DFT results

compound  case  functional  remark  infrared intensity (per cell, field normal to the surface) [km/mol]
α-cristobalite SiO2(101) with 4.9 single silanols per nm²  band of the antisymmetric O-H stretch of hydrogen-bonded OH2 bonded to La (one mode per cell) at the reacting site before the step La-O-H* + HfCl4 → La-O-HfCl3* + HCl (earlier: LaCp3 binds at O-H and loses Cp as CpH, then H2O replaces the grafted group's Cp with OH, releasing CpH (twice)), 1.6 nm² cell  DFT (PBEsol)  not checked against measurements; other bonds also changed, which the equation doesn't show  0.4